crystal & system & theory & remark & mean ICOHP of the intact back bonds to Ge before the modification (surface Ge bonded to 1 O of the added atoms) [eV] & mean ICOHP of the intact back bonds to Ge after the modification (surface Ge bonded to 1 O of the added atoms) [eV] \\
\hline
Ge(100)-(2×1) with singly Cl-capped dimer atoms and 3.1 O/nm² adsorbed & 1.28 nm² cell & r2SCAN+rVV10 & a rebuilt layer, which a real surface needn't reach; from a provisional projection & -5.18 & -5.31 \\